Computed values

- rhombohedral boron nitride: AK13 electron effective mass 0.65 m_e